First-principles data

| crystal | symmetry | method | formation energy [eV per atom] |
|---|---|---|---|
| RbNb4O10 | P2_1/c | r²SCAN | -2.81 |